PBEsol predicts that the Ta-decorated Σ7(321)/[-111] STGB in fcc-Cu (1.05 solute atoms per nm²) (remark: the same calculation in r2SCAN missed its lab check) has a min. E_seg, E(most stable segregation site) − E(most stable site in bulk Cu) of -0.79 eV. r2SCAN+rVV10 gives Al diffusion along the coincidence interface of Cu(111) with two sheets of graphene (matched at 12:13 surface cells, rotated by 16.1°, graphene strained by -1.5% and -1.5%) (remark: the same calculation in r2SCAN missed its lab check; an idealized interface) a segregation energy from the Cu lattice interior, most stable bulk site as reference (negative = stable segregation) of -0.08 eV. r2SCAN predicts that Cl diffusion along the coincidence interface of Cu(111) with Al-terminated wurtzite AlN(0001) (matched at 13:9 surface cells, rotated by 13.9°, AlN strained by -2.2% and -2.2%) (remark: this method missed its lab check; an idealized interface) has a segregation energy from the Cu lattice interior, most stable bulk site as reference (negative = stable segregation) of -1.87 eV. r2SCAN predicts that In diffusion along the coincidence interface between Cu (111) and the (0001) face of β-Si₃N₄ (matched at 9:1 surface cells, rotated by 0°, Si3N4 strained by -0.3% and -0.3%) (remark: this method missed its lab check; an idealized interface) has a segregation energy from the Cu lattice interior, most stable bulk site as reference (negative = stable segregation) of -0.41 eV.